Computed values

| formula | space group | case | theory | remark | result | experimental value |
|---|---|---|---|---|---|---|
| MnFe2Co3 | P4/mmm | +1.2% isotropic strain within the (110) plane | DFT-PBEsol | - | volume per atom 11.3 Å³ per atom | - |
| MgCuZn2 | P4/mmm | - | PET-OMAD-S (machine-learned potential) | - | formation enthalpy -0.08 eV per atom | - |
| AgIrS2 | P-3m1 | - | DFT-HSE06 | without LO-TO splitting | highest phonon wavenumber at q = 0 (without LO–TO splitting) 339 cm⁻¹ | - |
| Ta2O5 (tantala) | C2/m | -2% isotropic strain within the (100) plane | DFT-r2SCAN | - | static relative permittivity 25.6 | unstrained Ta2O5 (phase not stated): static permittivity = 24 (approximate value) |
| Ba2Ca4P2SbAs | I4mm | - | LAK | doubtful: it includes the strain energy of another functional's geometry | formation enthalpy -1.16 eV per atom | - |
| wurtzite magnesium selenide | P63mc | +2% isotropic strain within the (0001) plane | PBEsol+D3(BJ) | - | total energy per atom referenced to zero strain 4.186 meV per atom; mean in-plane stress (negative in compression) 1.304 GPa | - |
| Ti2Ni3 | C2/m | keeping the Ti2Pt3 lattice | DFT (LDA) | - | calculated bandgap 0.00 eV | - |
| VB2 | R-3m | +1.6% uniaxial strain along [0001], other dimensions held | DFT-r2SCAN | - | mean distance to the closest neighbouring atom 1.879 Å; shortest B–X distance (X in the first shell) 1.694 Å; maximum first-shell bond length around boron 1.790 Å | - |